[r2SCAN+rVV10] bare α-Al2O3(1-102), etch step HBr(g) → Br (on 1 Al) + H (on 1 O) (HBr splitting its H-Br bond, starting over Al and O), 1.22 nm² cell: ZPE correction to the reaction energy (separated reactants → product) = 0.16 eV
[r2SCAN+rVV10] amorphous Si3N4 with 4.3 NH2 and 4.3 NH per nm², etch step (*N)2(*NH)Si(NH2) + HF(g) → (*N)2SiF(NH2)···*NH2 (HF adding across the Si-N back bond (to *NH), with a neighbouring group of the surface as the proton's relay), at the Si that starts bonded to N at 1.71, N at 1.71, N at 1.81 and N at 1.85 Å, 1.16 nm² cell (remark: its edge-sharing tetrahedra may be unusually reactive; one patch of a glass that a learned potential made; one site of one small amorphous model; other bonds change too; the surface is metastable, as it has a lower form): ZPE correction to the reaction energy (separated reactants → product) = 0.13 eV
[r2SCAN+rVV10] Ta(110) with 3.3×10¹⁴ Cl/cm² on its terrace, etch step *TaO + *Cl → TaOCl(g) (the Ta is an adatom, and takes Cl from the terrace), periodic surface cell, 1.23 nm² in area (remark: the open-shell product is less sure): zero-point energy correction to the reaction energy, products separated = -0.04 eV
[r2SCAN+rVV10] Mo(110) with 0.9×10¹⁴ F/cm² on its terrace, etch step *MoF4 + *F → MoF5(g) (the Mo is an adatom, and takes F from the terrace), periodic surface cell, 1.12 nm² in area (remark: the open-shell product is less sure): zero-point energy correction to the reaction energy, products separated = 0.00 eV